- OsOCl4 (space group I4/m): r²SCAN+rVV10 sizes of spin moments (with spin-orbit coupling, Os) 0.54 μB